Calculated properties

C on N's site in a stack of monoclinic HfO2(010) between TiN(001) electrodes, in the electrode's outer plane at interface 1, at a site bonded to 5 Ti, 9.4×10¹³ per cm² by r2SCAN meta-GGA (remark: one site in one model) => nearest-neighbour distance of the C atom (C–Ti) 2.04 angstrom, Bader charge of the C atom -1.79 e